DFT results

With r²SCAN, we obtain for Ba3(BO3)2 in R-3c a formation energy of -3.02 eV atom⁻¹.

With r²SCAN, we obtain for Ca3ScAlSb4 in P2_1 a formation energy of -0.92 eV atom⁻¹.

With r²SCAN, we obtain for Fe3N2S in Cmc2_1 a formation energy of -0.22 eV atom⁻¹.

Calculations on AgCuSF6 in Cmcm with r²SCAN+rVV10 yield a formation energy of -1.43 eV atom⁻¹.

With r²SCAN, we obtain for Re4Os5B in P-6m2 (no spin) a formation energy of -0.12 eV atom⁻¹.

Calculations on PdAs2O6 in P-31m with HSE06 yield a formation energy of -1.02 eV atom⁻¹.

With r²SCAN, we obtain for BaAl2O3(TeO3) in Pm a formation energy of -2.58 eV atom⁻¹.

Calculations on Ba2PtSiO6 in P21/c with r²SCAN yield a formation energy of -2.46 eV atom⁻¹.